{"compound": "rock-salt SnSe", "space_group": "Fm-3m", "system": "(110) surface, 8.4 Å film", "method": "DFT-PBEsol", "average nearest-neighbor distance [Å]": 2.771, "film thickness t from the outermost nuclear positions [Å]": 6.243, "smallest interatomic separation [Å]": 2.770}
{"compound": "Sn3Pd12Ti", "space_group": "#123", "system": "neutral antisite Pd on the Sn sublattice (Pd_Sn) (site 2 of 2), 32-atom host supercell, chemical potentials taken from the elemental phases", "method": "optB88-vdW", "remark": "doubtful: it includes the strain energy of another functional's geometry", "energy of formation [eV]": 1.04}
{"compound": "Ni3Ta4", "space_group": "#65", "system": "neutral missing Ta atom (v_Ta) (14-fold site), supercell size: 28 atoms, chemical potential limit: Ni-rich", "method": "GAM", "remark": "doubtful: it includes the strain energy of another functional's geometry", "energy of formation [eV]": 2.62}
{"compound": "Pb3SSeTe", "space_group": "#12", "system": "(110) surface plane, 12.4 Å slab", "method": "optB86b-vdW", "calculated VBM–CBM gap [eV]": 0.96}
{"compound": "PtY2Si3", "space_group": "#191", "method": "DFT-r2SCAN", "N(E) within ~0.4 eV of E_F [states/eV per atom]": 0.311}
{"compound": "Pd4Ru4Sb3As", "space_group": "#215", "method": "PET-OMAD-S (machine-learned potential)", "Hill shear modulus [GPa]": 54.09, "VRH Young's modulus [GPa]": 146.4, "maximum zone-centre phonon frequency ω_max of the modelled cell [cm^-1]": 253.2, "E_mix (ref. RuPdSb and RuPdAs, both F-43m) [meV per atom]": 3.988, "Poisson's ratio (Hill)": 0.353, "isotropic aggregate V_P [km/s]": 4.875}
{"compound": "Ti4Ni2O", "space_group": "Fd-3m", "system": "S substituting for O, 1 in 4", "method": "DFT-r2SCAN", "remark": "doubtful: two programs disagree under PBEsol", "total spin magnetic moment of the cell [μB]": 11.06}
{"compound": "InZnPtBa", "space_group": "#160", "system": "Al-for-Pt substitution (Al_Pt), 1-in-8 replacement", "method": "MACE-MPA-0 (machine-learned potential)", "substitution energy E_sub [eV]": 1.35}
{"compound": "PdPt2Te4Se2", "space_group": "#8", "method": "r2SCAN+D3(BJ)", "density [g/cc]": 9.269, "average nearest-neighbor distance [Å]": 2.622, "unit-cell parameter a [Å]": 6.839, "b [Å]": 11.86, "unit cell dimension c [Å]": 5.147, "conventional unit cell angle β [degrees]": 90.08}
{"compound": "IrRu3Hf4", "space_group": "#139", "system": "(100) surface plane, 6.8 Å slab", "method": "HISS", "N(E) within ~0.2 eV of E_F [states/eV per atom]": 0.457}
{"compound": "D03 triiron silicide", "system": "Bi-for-Fe substitution (Bi_Fe) (next to 8 Fe), 1-in-24 replacement", "method": "DFT-r2SCAN", "unit-cell parameter a [Å]": 5.713, "mean dopant–neighbour distance over the 8 closest atoms [Å]": 2.524, "change in average atomic volume [%]": 4.972}
{"compound": "ZnCuAuRh", "space_group": "#216", "system": "(110) surface plane, 8.5 Å slab", "method": "DFT-r2SCAN", "average nearest-neighbor distance [Å]": 2.578, "film thickness t from the outermost nuclear positions [Å]": 6.671, "smallest interatomic separation [Å]": 2.544}
{"compound": "Ti4CoPt3Si4", "space_group": "Pm", "method": "optB88-vdW", "N(E) within ~0.4 eV of E_F [states/eV per atom]": 0.601}
{"compound": "ZnGa2GeO6", "space_group": "P-3m1", "system": "neutral Ga-on-Zn antisite, 40-atom cell, from the pure elements", "method": "MACE-MPA-0 (machine-learned potential)", "energy of formation [eV]": -2.04}
{"compound": "ZnFe", "space_group": "#123", "system": "(110) surface plane, 10.7 Å slab", "method": "DFT-HSE06", "remark": "doubtful: the cells may be in different spin or electronic states, so their differences needn't come from the stated change", "N(E) within ~0.2 eV of E_F [states/eV per atom]": 0.343, "spin polarization near the Fermi level [%]": -36.05, "maximum site-projected spin moment [μB]": 3.155}
{"compound": "Pt3V2Se5Te5", "space_group": "#1", "system": "neutral Pt self-interstitial (Pt_i), 30-atom host supercell, chemical potentials taken from the elemental phases", "method": "rVV10", "energy of formation [eV]": 0.79}
{"compound": "Y2C3N6", "space_group": "#12", "system": "Sn-for-Y substitution (Sn_Y), 1-in-6 replacement", "method": "PET-OMat-S (machine-learned potential)", "substitution energy E_sub [eV]": 6.20}
{"compound": "MgCu2-type Ni2Ce", "system": "Gd-for-Ce substitution (Gd_Ce), 1-in-8 replacement", "method": "DFT-PBEsol", "N(E) within ~0.4 eV of E_F [states/eV per atom]": 2.002, "spin polarization near the Fermi level [%]": -1.28, "total spin magnetic moment of the cell [μB]": 6.889, "maximum site-projected spin moment [μB]": 6.914}
{"compound": "Mo2Ta3", "space_group": "#139", "system": "(110) surface plane, 6.8 Å slab", "method": "r2SCAN+SOC", "N(E) within ~0.2 eV of E_F [states/eV per atom]": 0.852}
{"compound": "Hg6CdTe7", "space_group": "#8", "system": "Bi-for-Te substitution (Bi_Te) (site 2 of 7), 1-in-21 replacement", "method": "DFT-r2SCAN", "calculated ε(lowest unoccupied) − ε(highest occupied) [eV]": 0.000}
{"compound": "Rh3Nb", "space_group": "#221", "method": "DFT-r2SCAN", "N(E) within ~0.4 eV of E_F [states/eV per atom]": 0.582}
{"compound": "Zn2MgP2", "system": "(11-20)-oriented film, thickness t ≈ 8 Å (ordered-cell indices)", "method": "HISS+SOC", "calculated VBM–CBM gap [eV]": 1.92}
{"compound": "Au2ScY2", "space_group": "#127", "system": "neutral missing Sc atom (v_Sc), 30-atom supercell", "method": "DFT-r2SCAN", "average displacement of first-nearest-neighbor atoms away from the defect site [Å]": 0.178, "max. displacement of host atoms [Å]": 0.186}
{"compound": "Fe4CoAl2", "space_group": "R-3m", "system": "(0001) surface, 5.8 Å film", "method": "PBEsol+SOC", "surface energy per unit area [J/m^2]": 3.13}